Computed values

formula & symmetry & case & method & result & expt. \\
\hline
LiCs$_3$BrICl$_2$ & P4/mmm & - & PET-OMat-S (machine-learned potential) & energy of formation -1.72 eV/atom & - \\
1T-NbSe$_2$ & - & -3% (0001) biaxial strain, out-of-plane dimension fixed & GFN1-xTB (tight binding) & density of states within about 0.2 eV of the Fermi level 1.105 states/eV per atom; mean Fermi velocity 2.447 10⁵ m/s & - \\
SnSi$_5$C$_6$ & P3m1 & at 1.5 gigapascals & GFN1-xTB (tight binding) & hole mass (harmonic mean over directions) 1.220 m_e & - \\
bcc Fe & - & - & DFT (LDA) & net moment 2.19 μB/atom & saturation moment per atom 2.22 μB (bulk) \\